{"formula": "lead zirconate", "sg": "Cm, monoclinic", "xc": "r2SCAN", "optical permittivity ε_opt": 5.51, "refractive index n": 2.35, "birefringence": 0.060, "below-bandgap Fresnel reflectance": 0.162, "electronic polarizability αe [Å³ per formula unit]": 10.5, "highest polar LO phonon frequency [1/cm]": 760, "experiment": "PbZrO3 (Pbam): electronic permittivity = 4.8, refractive index = 2.2 (at 589 nm, greatest principal value)"}
{"formula": "Nd2MgSnO6", "sg": "P21/c", "xc": "HSE06", "optical permittivity ε_opt": 3.93, "refractive index n": 1.98, "birefringence": 0.043, "below-bandgap Fresnel reflectance": 0.109, "electronic polarizability αe [Å³ per formula unit]": 14.9}
{"formula": "Al3Ca3SbSi2O14", "sg": "P321, trigonal", "xc": "HSE06", "optical permittivity ε_opt": 2.87, "refractive index n": 1.69, "birefringence": 0.012, "below-bandgap Fresnel reflectance": 0.066, "electronic polarizability αe [Å³ per formula unit]": 25.1}
{"formula": "RuMg2LiH7", "sg": "P6_3/mmc, hexagonal", "xc": "r2SCAN", "remark": "has imaginary modes", "optical permittivity ε_opt": 3.93, "refractive index n": 1.98, "birefringence": 0.172, "below-bandgap Fresnel reflectance": 0.109, "electronic polarizability αe [Å³ per formula unit]": 11.8, "highest polar LO phonon frequency [1/cm]": 1808}
{"formula": "vanadium oxydifluoride", "sg": "P1, triclinic", "xc": "r2SCAN+U and HSE06", "optical permittivity ε_opt": 3.35, "phonon contribution to the static permittivity": 5.98, "refractive index n": 1.83, "birefringence": 0.230, "below-bandgap Fresnel reflectance": 0.086, "electronic polarizability αe [Å³ per formula unit]": 5.23}
{"formula": "KTiCl3", "sg": "P1", "xc": "HSE06", "optical permittivity ε_opt": 2.85, "refractive index n": 1.69, "birefringence": 0.162, "below-bandgap Fresnel reflectance": 0.066, "electronic polarizability αe [Å³ per formula unit]": 11.8}
{"formula": "Au2B2Se3S", "sg": "C2", "xc": "HSE06", "optical permittivity ε_opt": 9.18, "refractive index n": 3.03, "birefringence": 0.201, "below-bandgap Fresnel reflectance": 0.254, "electronic polarizability αe [Å³ per formula unit]": 25.3}
{"formula": "Ca4Sb2Te", "sg": "I-42d, tetragonal", "xc": "r2SCAN and r2SCAN+rVV10", "optical permittivity ε_opt": 8.80, "phonon contribution to the static permittivity": 8.18, "refractive index n": 2.97, "birefringence": 0.022, "below-bandgap Fresnel reflectance": 0.246, "electronic polarizability αe [Å³ per formula unit]": 36.2}